Formula & Symmetry & System & Functional & Remark & Result & experiment \\
\hline
InWCa2O6 & Fm-3m & external pressure of 6 GPa & r2SCAN & doubtful: the average over energy may be far from the value at the Fermi level itself, and can even change the other way & density of electronic states g(E) within roughly 0.2 eV on either side of the Fermi level 0.715 states/eV per atom & - \\
rutile HfO2 & P4_2/mnm & - & PBEsol & - & theoretical band gap 3.89 eV & HfO2 (phase not stated): band gap = 5.9 eV \\
Al2Ga3As5 & I-4m2 & - & HSE06 & doubtful: the k-mesh, or the interpolation on it, may be too coarse & theoretical band gap 1.84 eV & Al0.40Ga0.60As (alloy, F-43m): band gap = 1.92 eV (film, 296 K, band-edge photoluminescence peak energy, composition by AES) \\
InSb & Cmcm & external pressure of 4 GPa & BEEF-vdW & - & density of electronic states g(E) within roughly 0.4 eV on either side of the Fermi level 0.357 states/eV per atom & - \\
AlIn3ScN5 & Imm2 & - & PBEsol & doubtful & average ε∞ 7.759; long-wavelength refractive index n∞ averaged over polarisation directions 2.785 & - \\
WN & P6_3mc & (0001) biaxial strain, ε∥ = +1.6%, ε⊥ = 0 & r2SCAN & - & density of electronic states g(E) within roughly 0.4 eV on either side of the Fermi level 0.355 states/eV per atom; average in-plane stress (σxx + σyy)/2 (tensile > 0) 12.14 GPa & - \\
TaZnGa2 & P4/mmm & - & MS2 & doubtful & average vF 6.104 10⁵ m/s & - \\
PdCo3Pt & Imm2 & - & PBEsol & - & total magnetic moment per atom 1.20 Bohr magnetons per atom & - \\
PtNiW2 & Cmcm & - & PBEsol & - & mean atomic volume 14.1 Å^3/atom & - \\
K4CdAs2 & R-3m & - & PBEsol & - & bulk modulus B0 16 GPa & - \\
ZnPt3Sr2Sb4 & P-4m2 & - & MS1 & - & theoretical band gap 0.00 eV & - \\
C3H3IN2O3 & P21/m & - & HSE06+D3(BJ) & - & theoretical band gap 3.83 eV & - \\